Calculated properties

1. A15 Mo3Os: r²SCAN+rVV10 G 133 GPa, Young's modulus 349 GPa
2. HfCu in Cmcm: r2SCAN meta-GGA magnetic moment 0.00 μB/atom
3. CuPt-ordered GaAlAs2 in R3m: r2SCAN meta-GGA bulk modulus B 74 GPa
4. BaPd3Tl2 in P6mm, (20-21) surface plane: r2SCAN meta-GGA E_surf 0.84 J m⁻²